formula; symmetry; functional; remark; frequency of the lowest Γ-point optical mode (negative values denote imaginary frequencies) [cm-1]
BaAu₂AgGa; I4̄m2; PBEsol; -; 38.30
InB3N4; P3m1; MACE-MPA-0 (machine-learned potential); doubtful: it relaxed to a cell whose proportions differ from the given one's by over 8%; 106.5
NiB4; R-3m; PBEsol; -; 291.1
Sc₂InSe; P6₃/mmc; PBEsol; -; 63.66